Simulation summary

Crystal & Symmetry & System & Theory & Remark & Result \\
\hline
a-InGaZnO (In:Ga:Zn = 1:2:1) & - & O atom (bonded to 1 In, 1 Ga and 1 Zn; 3.12 Å from the defect) at interstitial H (charge -1; as H on metal; nearest metals Zn at 1.7 Å, Ga at 1.9 Å, Zn at 2.4 Å, Ga at 2.5 Å and In at 3.4 Å) & LAK on r2SCAN geometries & such values missed their lab check; a learned potential made the glass; usually not the lowest form at this charge & quadrupole coupling C_Q of ¹⁷O -3.44 MHz \\
the first transition state in the aqueous cleavage of the Si-N bond of Si(NH2)2(OH)-N(SiH3)2 (a cluster model of silicon nitride) by H2PO4⁻ & - & 3 further explicit waters, etchant at 1 mol/L, associative path; at this point: Si-O forms & B3LYP-D4/C-PCM & - & Si-N distance (bond to the leaving group) 1.723 Å; magnitude of the imaginary frequency 48 cm-1; Si-O distance (forming bond) 2.407 Å; angle between the forming bond and the bond to the leaving group 84 degrees \\
H$_2$O$_2$/HF oxidation of the Ge-Ge bond in GeH$_2$(GeH$_3$)-GeH$_3$, a cluster model of germanium, in water & - & 1 mol dm⁻³ preassociated etchant, 3 further water molecules treated explicitly, oxidation in one elementary step & LC-ωPBE-D3(BJ)/SMD//B3LYP-D4 & this method missed its lab check & Gibbs energy of the transition state relative to the separated reactants (2 Ge-O bonds form, Ge-Ge breaks, O-O breaks and 2 H transfers, 25 °C) 192.4 kJ/mol \\
Si & Fd$\bar{3}$m, cubic & Na interstitial at the Lomer dislocation, Burgers vector 1/2⟨110⟩, line along ⟨110⟩, glide plane (001), core structure: 5/7 ring, one defect per 15.4 Å of line & HSE06 on r2SCAN geometries & not checked against measurements; the crystal between the cell's cores is strongly sheared & most stable charge state (at the core, Fermi level at mid-gap) 1 e; most stable charge state (in the bulk, Fermi level at mid-gap) 1 e \\
zincblende BN & - & C–C defect pair (C$_{N}$–C$_{N}$), global-minimum configuration found for each charge state & r2SCAN & not checked against measurements & relaxation volume (charge +1, Fermi level at the valence band top) 4.1 Å³; relaxation volume (charge +1, Fermi level at the conduction band bottom) 4.6 Å³; slope of the formation energy with tensile biaxial strain in the (001) plane (charge +1, Fermi level at the valence band top, minimum over orientations) -193 meV/%; slope of the formation energy with tensile biaxial strain in the (001) plane (charge +1, Fermi level at the valence band top, maximum over orientations) -84 meV/%; slope of the formation energy with tensile strain under uniaxial stress along [110] (charge +1, Fermi level at the valence band top, minimum over orientations) -128 meV/%; slope of the formation energy with tensile strain under uniaxial stress along [110] (charge +1, Fermi level at the valence band top, maximum over orientations) 43 meV/% \\
aqueous cleavage of the Si-B bond of SiH2(OH)-BH3⁻ (a cluster model of boron-doped silicon) by acid hydrolysis with H3O⁺ & - & 1 M etchant, +3 explicit H2O, direct reaction, no adduct formed & ωB97M-V/SMD//B3LYP-D4 & this method missed its lab check; probably too high, as the hydronium must stay beside the bond & Gibbs energy barrier at 25 °C (largest rise from the reactants or any minimum reached first) 71.7 kJ/mol; log10 of the Eyring rate per bond in s⁻¹ (25 °C, 1 mol/L of etchant) 0.2; log10 of the second-order Eyring rate constant per bond in L mol⁻¹ s⁻¹ (25 °C, dilute limit) 0.2 \\
hydrogen-terminated germanium (111) surface with one H on each topmost atom & - & recoil ejection of Ge from the surface, Ge given 11.12 eV along the outward surface normal, 4 Ge-Ge bonds to the rest of the surface, Δz = 2.34 Å below the highest atom, 1.25 nm² cell, 0 K, single run & r2SCAN molecular dynamics & - & gain in potential energy (at 80.44 fs) 6.45 eV; gain in potential energy (at 98.04 fs) 7.54 eV; gain in potential energy (at 117.84 fs) 8.33 eV; gain in potential energy (at 144.24 fs) 9.09 eV; gain in potential energy (at 177.24 fs) 9.65 eV \\
rutile TiO2 & P42/mnm & F on O's site next to a vacancy of O, charge +3, atom: Ti with 4 O at 1.76 to 1.91 Å and 1 F at 2.07 Å, 2.1 Å from the defect & r2SCAN ΔSCF & such values missed their lab check, which had only other elements & core-level Ti 2p binding-energy shift (relative to the perfect crystal) -0.17 eV; initial-state part of the Ti 2p shift (relative to the perfect crystal) -0.33 eV; final-state (screening) part of the Ti 2p shift (relative to the perfect crystal) 0.16 eV \\
amorphous In-Ga oxide (In:Ga = 1:2) & - & O atom (of a hydroxyl; neighbours Ga at 2.01 Å (which has 5 O), In at 2.20 Å (6 O); H at 0.973 Å; 0.97 Å from the defect) at interstitial H (charge -1; as a hydroxyl; nearest metals Ga at 2.4 Å, Ga at 2.6 Å, In at 2.7 Å, Ga at 2.9 Å and In at 2.9 Å) & HSE06 on r2SCAN geometries & such values missed their lab check; a learned potential made the glass; metals trap two of the electrons, and in HSE06 such forms are almost never as stable as charge +1; includes a lasting rearrangement of the glass & quadrupole coupling C_Q of ¹⁷O -6.66 MHz; field-gradient asymmetry η 0.30 \\
CH3CCHCCH3 adsorbed on Al-terminated Ni2Al3(10-11) & - & - & optB88-vdW//rev-vdW-DF2 & the same calculation in rev-vdW-DF2 missed its lab check & formation energy (against CH4(g) and H2(g)) 3.59 eV \\
hafnium zirconium oxide HfZrO$_4$ & Pc, monoclinic & substitutional Ta impurity at the Hf site (Ta$_{Hf}$), polar orthorhombic phase, Hf and Zr in alternate (001) planes, charge 0, spin 1/2, about C1 symmetry, nucleus: O with 1 Ta at 2.12 Å, 2 Zr at 2.15 to 2.25 Å and 1 Hf at 2.25 Å, 2.12 Å from the atom with the most spin & PBEsol on HSE06 geometries & - & isotropic ¹⁷O hyperfine coupling a 1.50 MHz; axial ¹⁷O hyperfine coupling b (A∥ = a + 2b) -3.19 MHz; quadrupole coupling eQVzz/h of ¹⁷O 0.93 MHz; net spin on the atom (in its Voronoi cell) 0.039 electrons \\
alpha-quartz SiO$_2$ & P3$_2$21, trigonal & vacancy–Ge defect pair (V$_{O}$–Ge$_{Si}$), spin magnetic moments of 0 and 1 μB in charge states +2 and +1, respectively & HSE06 & one charge is never the lowest (negative U); an unsure charge correction; one vibration describes it poorly; such values missed their lab check & Huang Rhys factor (charge +2, from the geometry of charge +1) 96; effective phonon energy (charge +2, along the +2/+1 configuration coordinate) 19 meV; Huang Rhys factor (charge +1, from the geometry of charge +2) 96; effective phonon energy (charge +1, along the +2/+1 configuration coordinate) 30 meV \\